r2SCAN+rVV10 run on Al4Sb3As (P-43m), Co interstitial, ordered phase of the alloy finished: minimum Co–Al interatomic distance in charge state +1 = 2.71 Å, minimum Co–Al interatomic distance in charge state 0 = 2.72 Å